Calculated properties

Ag (Fm-3m); SevenNet-l3i5 (machine-learned potential); GH: 21.59 GPa; aggregate Young's modulus Y (VRH): 60.13 GPa; C11: 111.1 GPa; C12: 84.26 GPa; C44: 29.72 GPa [observed: shear modulus 30 GPa (polycrystal, annealed, commercial purity), Young's modulus 80 GPa (fcc, 293 K), C11 124 GPa (single crystal, 300 K), C12 90 GPa (fcc, single crystal), C44 45.5 GPa (cubic, single crystal, 298 K, adiabatic)]
1T-SnSe₂; LDA; GH: 20.67 GPa; aggregate Young's modulus Y (VRH): 53.29 GPa; C11: 109.3 GPa; C12: 32.34 GPa; C13: 27.27 GPa; C33: 38.56 GPa
Hf₃Si₃As₈ (#5); PET-OMat-S+D3(BJ) (machine-learned potential); GH: 29.56 GPa; aggregate Young's modulus Y (VRH): 77.33 GPa; Voigt-Reuss-Hill Poisson ratio ν_VRH: 0.308; longitudinal sound velocity vl (polycrystalline): 3.997 km/s; aggregate shear-wave velocity VS: 2.105 km/s; θD^el: 251.3 K
Ga2AlAs3 (C2221); GFN1-xTB (tight binding); GH: 28.60 GPa; aggregate Young's modulus Y (VRH): 73.89 GPa; largest normal-mode wavenumber at the simulation cell's Brillouin-zone center: 332.5 cm^-1; energy relative to the I-4m2 ordering: -4.836 meV atom⁻¹; Voigt-Reuss-Hill Poisson ratio ν_VRH: 0.292; empirically estimated Vickers hardness: 4.319 GPa
ZnSiO₃ (#155); SevenNet-0 (machine-learned potential); GH: 67.40 GPa; aggregate Young's modulus Y (VRH): 181.1 GPa; C11: 306.0 GPa; C12: 202.3 GPa; C13: 92.10 GPa; C33: 355.9 GPa
Fe₂CoNi (#123); MEAM (force field) (remark: doubtful: the cell is unstable against strain in DFT); GH: 57.43 GPa; aggregate Young's modulus Y (VRH): 157.0 GPa; C11: 211.6 GPa; C12: 191.8 GPa; C13: 183.5 GPa; C33: 226.2 GPa
HfSnTi₂O₈ (#3); MACE-MPA-0 (machine-learned potential); GH: 49.00 GPa; aggregate Young's modulus Y (VRH): 133.8 GPa; Voigt-Reuss-Hill Poisson ratio ν_VRH: 0.365; longitudinal sound velocity vl (polycrystalline): 6.440 km/s; aggregate shear-wave velocity VS: 2.969 km/s; θD^el: 423.9 K
In3Ga4AlN8 (Pm); PET-OMat-S (machine-learned potential); GH: 82.53 GPa; aggregate Young's modulus Y (VRH): 208.5 GPa
Sn₃Si₃CGe₅ (#156); PET-OMat-S (machine-learned potential); GH: 37.52 GPa; aggregate Young's modulus Y (VRH): 93.42 GPa; C11: 110.2 GPa; C12: 35.11 GPa; C13: 31.33 GPa; C33: 134.9 GPa
Cd₃MgS₂Se₂ (#35); PET-OMat-S (machine-learned potential); GH: 16.67 GPa; aggregate Young's modulus Y (VRH): 44.92 GPa; Voigt-Reuss-Hill Poisson ratio ν_VRH: 0.347; longitudinal sound velocity vl (polycrystalline): 3.996 km/s; aggregate shear-wave velocity VS: 1.934 km/s; θD^el: 215.2 K
ordered Sc₀.₅In₀.₅N (#156); MACE-MPA-0 (machine-learned potential); GH: 44.62 GPa; aggregate Young's modulus Y (VRH): 118.0 GPa; C11: 187.0 GPa; C12: 96.30 GPa; C13: 73.36 GPa; C33: 146.9 GPa
2H delafossite CuAlO₂; LDA; GH: 87.61 GPa; aggregate Young's modulus Y (VRH): 228.8 GPa; C11: 319.8 GPa; C12: 82.38 GPa; C13: 105.1 GPa